[HSE06 hybrid DFT] Mg2SSe in R-3m, -3% biaxial strain in the (0001) plane: calculated Eg (direct) = 3.725 eV
[HSE06 hybrid DFT] Nb2WO8 in Cm, #8: calculated Eg (direct) = 3.606 eV